Calculated properties

| Crystal | Symmetry | Case | Theory | Remark | log10 of the vacancy-to-host-atom ratio at which half of the hydrogen is trapped at 100 °C | log10 of the vacancy-to-host-atom ratio at which half of the hydrogen is trapped at 400 °C | log10 of the vacancy-to-host-atom ratio at which half of the hydrogen is trapped at 800 °C |
|---|---|---|---|---|---|---|---|
| tetragonal niobium nitride Nb$_{4}$N$_{3}$ | I4/mmm | hydrogen trapped by the niobium vacancy, energetically preferred site on the Nb sublattice | PBEsol on rescaled r2SCAN geometries | not checked against measurements | -0.3 | -0.6 | -0.7 |
| CoSi2 | Fm-3m | H trapped at a vacancy of Si | RPBE on rescaled r2SCAN geometries | not checked against measurements | -11.5 | -6.6 | -4.3 |